According to r²SCAN, Au substituting for Co in CaCoSb2 (P4/nmm) (1 in 8) (remark: doubtful) has a near-Fermi-level density of states (DOS, window half-width ≈ 0.4 eV) of 0.484 states/eV per atom and a net spin magnetic moment per cell of 8.168 μ_B.
At the HSE level, a neutral O interstitial in Ba2SrV2O8 (R-3m) (26-atom cell) shows a calculated widest band gap in the vicinity of the Fermi level of 2.386 eV, a calculated energy gap between occupied and unoccupied states of 2.065 eV, a net spin magnetic moment per cell of 2 μ_B and a largest on-site spin moment of 1.222 μ_B.
At the r²SCAN level, TlTaF6 (R-3m) shows a lattice parameter a of 7.726 Å and a c of 7.763 Å.
At the GGA-PBEsol level, a neutral Ag vacancy defect (Vac_Ag) (site 2 of 2) in CrAu12Ag3 (P4/mmm) (32-atom cell, μ_i = μ_i(pure element)) shows a defect formation enthalpy ΔH_f of 0.74 eV.
According to HSE, a neutral vanadium vacancy defect (Va_V) in UV2 (Fd-3m) (cell size N_atoms = 24) has a near-Fermi-level density of states (DOS, window half-width ≈ 0.4 eV) of 1.103 states/eV per atom.
According to SCAN0, SrCaHgP2 (Cmc2_1) has a calculated widest band gap in the vicinity of the Fermi level of 1.893 eV and a calculated energy gap between occupied and unoccupied states of 1.893 eV.
At the GGA-PBEsol level, a neutral N interstitial (N_i) in Au2AgTe4 (C2/c) (28-atom cell, μ_i = μ_i(pure element)) shows a defect formation enthalpy ΔH_f of 2.06 eV.
According to r²SCAN, Nb8Mn3Fe5 (Pm-3m) has a magnetic moment of 0.37 μB/atom.
At the PBEsol+D3(BJ) level, the neutral Bi self-interstitial (Bi_i) in Bi2SbSe3 (P-3m1) (36-atom cell, μ_i = μ_i(pure element)) (remark: doubtful: it includes the strain energy of another functional's geometry) shows a defect formation enthalpy ΔH_f of 1.30 eV.
At the GGA-PBEsol level, the (0001) surface of Ag2Cu5 (R-3m) (14.8 Å film) (remark: doubtful) shows a vacuum work function of 4.67 eV.
According to r²SCAN, the (100) face of LuMn2Ge2 (I4/mmm) (3.8-Å-thick slab) (remark: doubtful) has an E_surf of 1.43 J/m².
At the HSE level, AgIn5 (Cmmm) (remark: doubtful: it includes the strain energy of another functional's geometry) shows an E_f of 0.02 eV per atom.